DFT results

Calculations on a dilute Cu impurity in Fe₅Co₄Ge (C2/m, no. 12) with DFT (r2SCAN) yield a copper heat of solution of 0.55 eV, a solution energy of Cu at the solubility limit of 0.55 eV, a volume change per Cu solute atom of 2.2 Å3 and a heat of solution at saturation minus that from the element of 0.00 eV.